free-standing θ-Al2O3(-201) slab (C2/m) with 10 cation layers, clean slab, indexed to a 11.8 × 2.9 × 5.6 Å bulk cell
functional: r²SCAN+rVV10
remark: not checked against measurements
effective coordination number (ECN) in cation layer 1 from the surface, top and bottom averaged: 4.5
effective coordination number (ECN) in cation layer 2 from the surface, top and bottom averaged: 4.7
effective coordination number (ECN) in cation layer 3 from the surface, top and bottom averaged: 4.9
effective coordination number (ECN) in cation layer 4 from the surface, top and bottom averaged: 4.9
effective coordination number (ECN) in cation layer 5 from the surface, top and bottom averaged: 4.9

amorphous SiO2 with 4.1 OH groups/nm², O atom (in C4H11O3Si; bonded to H and Si; donating an H bond to O) of the adsorbed product of the step O-Si(OEt)3* + H2O → O-Si(OH)(OEt)2* + EtOH (earlier: Si(OEt)4 binds at O-H and loses OEt as EtOH), θ = 0.69 nm⁻²
functional: r²SCAN on r²SCAN+rVV10 geometries
remark: one small patch, and a learned potential made the glass; the surface is metastable, as it has a lower form; the product may have lower forms
ground-state Bader charge of O: -1.51 e
q_Bader(O) with the core hole (hole charge included): -0.87 e
adsorbate's uptake of Bader electrons in response to core ionisation (overstates the charge transfer): 0.12

Li13Sn5 in P-3m1, r2SCAN-optimized geometry
functional: r²SCAN + Boltzmann transport with a constant relaxation time
remark: this method missed its lab check on Hall coefficients for a constant mean free path; so anisotropic that a polycrystal's value can lie far from the mean
ordinary low-field Hall coefficient RH for B ∥ a at 295 K (negative for electrons): 3.92 ×10⁻¹⁰ m³/C
low-field ordinary Hall coeff. (295 K, B ∥ c, n-type negative): 2.63 ×10⁻¹⁰ m³/C
ordinary ⟨RH⟩ (295 K, B → 0, orientation average): 3.49 ×10⁻¹⁰ m³/C

SiF3 adsorbed on the (111) facet of CoSi2 with Si as the terminating layer
functional: rev-vdW-DF2
remark: this method missed its lab check
ΔEf (vs. HF(g), SiH4(g), H2(g)): -4.72 eV

hydrogen transfer from adsorbed CH3CHC to the Si-terminated (10-11) surface of hexagonal MoSi2 to form adsorbed CH2CHC
functional: optB88-vdW//rev-vdW-DF2
remark: not checked against measurements
reaction energy with each species adsorbed separately: 0.14 eV

SiF2CH3* → SiFCH3* + F* on Ir(111)
functional: RPBE//rev-vdW-DF2
remark: not checked against measurements
reaction energy with each species adsorbed separately: 1.12 eV

monoclinic HfO2 in P21/c, Pd on Hf's site, net spin 1 μB at charge +1 and 0 μB at charge 0
functional: DFT (r2SCAN)
remark: one charge would lose its carrier to a band; such energies were too low in their lab check
vertical PL energy, conduction band electron captured by the defect at q = +1: 3.94 eV

a-InGaZnO (In:Ga:Zn = 1:1:2), O atom (bonded to 1 In, 1 Ga and 1 Zn at 1.82 to 2.06 Å), sample 4, generated by quenching, no defect introduced
functional: LAK on r²SCAN geometries
remark: such values missed their lab check; a learned potential made the glass
¹⁷O quadrupole coupling constant (C_Q): 4.24 MHz